Computed values

Calculations on F9Mn2Rb3 (#194) with r2SCAN meta-GGA yield a magnetic moment of 0.57 μB/atom.
Calculations on CaFe2S4 (I41/amd) (at 9 GPa) with DFT (PBE) yield a magnetic moment of 0.00 μB/atom.
Calculations on Al4TbY (#191) (-1.2% biaxial strain in the (11-20) plane) with DFT (PBEsol) yield a magnetic moment of 1.01 μB/atom.
Calculations on CoMnNiPd (#99) with WC yield a magnetic moment of 1.62 μB/atom.
Calculations on DyPtBi (F-43m) with LDA+U yield a magnetic moment of 1.64 μB/atom.
With DFT (PBE), we obtain for Co2RhRu (#8) a magnetic moment of 0.77 μB/atom.
With LAK, we obtain for rocksalt CoO (#225) (remark: not the ground state) a magnetic moment of 1.50 μB/atom.
Calculations on ErGa2 (#191) (-1% biaxial strain in the (10-10) plane) with DFT (PBEsol) yield a magnetic moment of 0.83 μB/atom.
Calculations on CoFe2V (#123) (-0.75% uniaxial strain along [100]) with DFT (PBEsol) (remark: doubtful) yield a magnetic moment of 1.08 μB/atom.
Calculations on LaPb2Ru3 (#191) (at 3 GPa) with DFT (PBEsol) yield a magnetic moment of 0.09 μB/atom.
Calculations on Ba2NbO6Ru (#123) (at 1.5 GPa) with DFT (PBE) yield a magnetic moment of 0.00 μB/atom.
Calculations on AsCrFeO6Sr (#146) with DFT (PBE) yield a magnetic moment of 0.30 μB/atom.